DFT results

| formula | space group | case | experiment | method | remark | result |
|---|---|---|---|---|---|---|
| InBP2 | R3m | (11-20) surface, 7.4 Å film | - | PBEsol | - | CBM depth below vacuum 4.45 eV |
| Si3GeSn2 | Imm2 | - | - | PET-MAD-S 1.6 (machine-learned potential) | - | cell volume per atom 25.2 A^3/atom |
| Y3BiCl12 | Im-3m | - | - | LDA | - | electron effective mass 0.47 m₀ |
| Hg6Si2O7 | C2/m | - | - | HSE06@PBE | - | calculated largest energy gap near the Fermi level 2.086 eV; calculated energy gap between occupied and unoccupied states 2.086 eV |
| Ru2Ni2SiGe | P3m1 | - | - | PBE | - | density of states within about 0.2 eV of the Fermi energy 0.726 states/eV per atom |
| orthorhombic lanthanum tantalate | - | neutral native La interstitial, 24 atoms per supercell, pure elements as reference | - | LDA | - | defect formation energy 2.57 eV |
| MnVO4 | Pmn2_1 | - | - | PBE | - | net magnetic moment μ 0.67 μB per atom |
| rhombohedral tungsten disulphide | - | ultrathin sheet, 3-layer stack | bulk WS2 (3R, R3m): smallest direct gap 2.06 eV (77 K, A exciton transition energy, exciton binding not added) | rev-vdW-DF2 | - | calculated smallest valence-to-conduction band gap at the same k-point 1.758 eV |
| Mo3CP2 | R32 | - | - | r2SCAN+SOC | - | density of states within about 0.4 eV of the Fermi energy 0.412 states/eV per atom |
| ordered LaSe0.75S0.25 | Pm-3m | substitutional N impurity at the S site, 1-in-4 replacement | - | PBE+D3 | doubtful: it includes the strain energy of another functional's geometry | substitution energy 2.37 eV |
| PbSn2O3 | P4/nmm | substitutional Bi impurity at the Sn site (site 2 of 2), 1-in-8 replacement | - | SevenNet-l3i5 (machine-learned potential) | doubtful: it includes the strain energy of another functional's geometry | substitution energy 0.80 eV |
| Ti3NbN4 (110) surface | P4/mmm | 6.5 Å thick | - | PBE | - | density of states within about 0.2 eV of the Fermi energy 0.446 states/eV per atom |
| MgZn2Si3N6 | Cm | - | - | PET-OMAD-S+D3(BJ) (machine-learned potential) | - | cell volume per atom 10.4 A^3/atom |
| ordered SnS1.4Se0.6 | - | ultrathin sheet | - | rSCAN | doubtful | CBM depth below vacuum 5.25 eV |
| Y3ScO6 | R3 | neutral missing O atom (site 1 of 2), 30 atoms per supercell, pure elements as reference | - | r2SCAN | - | defect formation energy 7.16 eV |
| TaC | P63mc | (11-20) surface, 6.9 Å film | - | PBE | - | mean nearest-neighbour distance 2.037 angstrom; slab thickness d between the centres of the outermost atoms 5.200 angstrom; shortest interatomic distance 2.010 angstrom |
| MnFe3Co2Ni10 | Pmm2 | distant pair | - | r2SCAN | - | density of states within about 0.4 eV of the Fermi energy 0.549 states/eV per atom; spin polarisation of the electronic states near the Fermi level -45.20 %; total spin moment per cell 22.7 μ_B; largest local magnetic moment (spin contribution) 3.360 μ_B |
| hexagonal germanium oxide (0001) surface | - | 7.7 Å thick | - | HSE06@PBE | - | CBM depth below vacuum 5.32 eV |
| Ba2SrTi3O9 | Cm | substitutional Fe impurity at the Ti site (site 3 of 3), 1-in-6 replacement | - | PBE | - | total spin moment per cell 3.998 μ_B; largest local magnetic moment (spin contribution) 3.057 μ_B |
| Heusler Ni2MnSn | Fm-3m | substitutional Mg impurity at the Mn site, 12.5% Mg doping | - | PBEsol | - | a-axis lattice constant 5.978 angstrom; average of the 8 shortest interatomic distances from the doping site 2.638 angstrom; relative change in volume per atom 0.799 % |
| TiTaSi2 | Immm | substitutional Sb impurity at the Si site, at a (010) biaxial strain of +1% (ordered structure's axes), site fraction 1/16 | - | PBEsol | - | density of states within about 0.4 eV of the Fermi energy 0.524 states/eV per atom |
| NaSc3HgSbAs3 | R3m | - | - | revTPSS | doubtful: it includes the strain energy of another functional's geometry | mixing energy relative to NaSc3HgSb4 and NaSc3HgAs4 in the P-43m structure 0.323 meV/atom |
| TaSiC2 | R3m | (11-20) surface, 9.6 Å film | - | rev-vdW-DF2 | doubtful: it includes the strain energy of another functional's geometry | surface energy per unit area 2.11 J/m^2 |
| scheelite hafnium germanate | - | neutral missing O atom, 24 atoms per supercell, pure elements as reference | - | r2SCAN | doubtful: it includes the strain energy of another functional's geometry | defect formation energy 4.49 eV |